First-principles data

crystal & symmetry & case & theory & remark & largest moment on an atom in PBEsol [μB] \\
\hline
Ru$_3$ErSi$_2$ & Imma & compare: mixture & PBEsol & 4f moments left out & 0.00 \\